First-principles data

Calculations on RuAl(110) slab, initially bare, with H surface coverage of 23.9 atoms per square nanometre (cell area 1.00 nm²) with r2SCAN+rVV10 (remark: from a provisional projection; r2SCAN+rVV10's magnetism here may be an artefact) yield a mean ICOHP of the intact back bonds to Al before the modification (surface Ru bonded to 4 H of the added atoms) of -1.94 eV and a mean ICOHP of the intact back bonds to Al after the modification (surface Ru bonded to 4 H of the added atoms) of -1.56 eV. Calculations on HCl/AlN(10-10) (3.2 molecules nm⁻² adsorbed on the clean surface) (cell area 0.93 nm²) with r2SCAN+rVV10 (remark: from a provisional projection) yield a mean ICOHP of the intact back bonds to Al before the modification (surface N bonded to 1 H of the added atoms) of -6.81 eV and a mean ICOHP of the intact back bonds to Al after the modification (surface N bonded to 1 H of the added atoms) of -5.50 eV.